compound	space group	case	functional	remark	result
Cd2SnSiAs4	I-4	point defect Sn_Cd, 2a site at x = 0, y = 0, z = 0, growth conditions giving the lowest defect formation energy	r2SCAN+rVV10 with HSE06 band edges	-	defect formation energy at the valence band maximum (q = +2) -0.49 eV; defect formation energy at the valence band maximum (q = +1) 0.41 eV; defect formation energy at the valence band maximum (q = 0) 1.31 eV
bismuth oxyselenide	C2/c	point defect Sn_Bi, optimal growth conditions for forming the defect	r2SCAN+rVV10 with HSE06 band edges	-	defect formation energy at the valence band maximum (q = +1) 0.64 eV; defect formation energy at the valence band maximum (q = 0) 1.95 eV; defect formation energy at the valence band maximum (q = -1) 2.97 eV
CaSnF6	Fm-3m	point defect V_F, optimal growth conditions for forming the defect	r2SCAN with HSE06 band edges	-	defect formation energy at the valence band maximum (q = +1) -3.25 eV; defect formation energy at the valence band maximum (q = 0) 1.88 eV; defect formation energy at the valence band maximum (q = -1) 8.12 eV
BaGaSnH	P3m1	interstitial Ba, in equilibrium with the phases into which the crystal would decompose	r2SCAN with HSE06 band edges	further charges may be stable	defect formation energy at the valence band maximum (q = +2) 4.27 eV; defect formation energy at the valence band maximum (q = +1) 5.07 eV
Zn2VN3	Cmc21	point defect Zn_V, at the chemical potentials of the host's decomposition phases	r2SCAN with HSE06 band edges	-	defect formation energy at the valence band maximum (q = +3) 1.19 eV; defect formation energy at the valence band maximum (q = +2) 1.77 eV; defect formation energy at the valence band maximum (q = +1) 2.77 eV; defect formation energy at the valence band maximum (q = 0) 4.31 eV; defect formation energy at the valence band maximum (q = -2) 6.44 eV; defect formation energy at the valence band maximum (q = -3) 8.40 eV
diselenium pentoxide	P21/c	point defect V_O, Wyckoff position 4e at (0.21, 0.61, 0.88), chemical potentials fixed by the host's decomposition products	r2SCAN+rVV10 with HSE06 band edges	further charges may be stable; From another starting structure this defect rearranged the whole cell, so a lower form exists, its energies are upper limits, and its levels may be wrong	defect formation energy at the valence band maximum (q = 0) 0.10 eV; defect formation energy at the valence band maximum (q = -1) 3.53 eV; defect formation energy at the valence band maximum (q = -2) 5.58 eV
chalcopyrite AgGaS2	I-42d	interstitial Ag, in the growth that favours it most	r2SCAN with HSE06 band edges	-	defect formation energy at the valence band maximum (q = +1) 0.20 eV; defect formation energy at the valence band maximum (q = 0) 2.41 eV
ZnAlAsSe	R3m	point defect Se_As, optimal growth conditions for forming the defect	r2SCAN with HSE06 band edges	-	defect formation energy at the valence band maximum (q = +1) -1.01 eV; defect formation energy at the valence band maximum (q = 0) 1.39 eV; defect formation energy at the valence band maximum (q = -1) 3.92 eV